First-principles data

r2SCAN+D3(BJ) gives La2YScO8 [Cm, #8] a calculated band gap of 4.05 eV. HSEsol gives Y2Ni2Cu [Immm, #71] a calculated band gap of 0.00 eV. DFT (PBEsol) predicts that Cd4Zn3S6Se [R3m] (at 1 GPa) has a calculated band gap of 0.70 eV. HSE06 hybrid DFT predicts that InGaAl2Sb4 [Pmm2] has a calculated band gap of 1.12 eV. HSEsol gives Sc2YN3 [Immm] a calculated band gap of 0.82 eV. HSE06 hybrid DFT gives Cs3LaY2S6 [Cm, #8] (on the lattice of Cs3LaSc2S6) a calculated band gap of 3.18 eV. DFT (PBEsol) predicts that V2SbS [R3m, #160] has a calculated band gap of 0.00 eV. evGW0@PBEsol gives Mg3HgSSe3 [Amm2, #38] a calculated band gap of 2.39 eV.